DFT results

| Compound | Space group | Method | Result |
|---|---|---|---|
| Sc3RhGaAl2Sn2 | Amm2 | r2SCAN meta-GGA | interband imaginary permittivity ε″ at 0.5 eV 16; interband imaginary permittivity ε″ at 0.75 eV 14; interband imaginary permittivity ε″ at 1 eV 20; interband imaginary permittivity ε″ at 1.25 eV 19; interband imaginary permittivity ε″ at 1.5 eV 21; interband imaginary permittivity ε″ at 2 eV 19 |
| Nb6NiRh | Pm-3 | r2SCAN meta-GGA | interband imaginary permittivity ε″ at 3 eV 18; interband imaginary permittivity ε″ at 5 eV 12 |
| monoclinic BaPtBi | C2/m | r²SCAN+rVV10 | interband imaginary permittivity ε″ at 0.5 eV 17; interband imaginary permittivity ε″ at 0.75 eV 11; interband imaginary permittivity ε″ at 1 eV 13; interband imaginary permittivity ε″ at 1.25 eV 15; interband imaginary permittivity ε″ at 1.5 eV 15; interband imaginary permittivity ε″ at 2 eV 12 |
| tetragonal Zr₂Pd₃Ag | P4mm | r2SCAN meta-GGA | interband imaginary permittivity ε″ at 0.5 eV 32; interband imaginary permittivity ε″ at 0.75 eV 23; interband imaginary permittivity ε″ at 1 eV 23; interband imaginary permittivity ε″ at 1.25 eV 14; interband imaginary permittivity ε″ at 1.5 eV 10; interband imaginary permittivity ε″ at 2 eV 12 |